HfPd [Cmcm, no. 63] / WC / density of states within about 0.2 eV of the Fermi level: 0.664 states/eV per atom / mean Fermi velocity: 3.049 10⁵ m/s
Sr3Bi2Se4Te2 [R-3m], on the lattice of Sr3Bi2S4Te2 / HSE06+D3(BJ) / lowest optical phonon at the zone centre (negative if imaginary): 33.58 cm⁻¹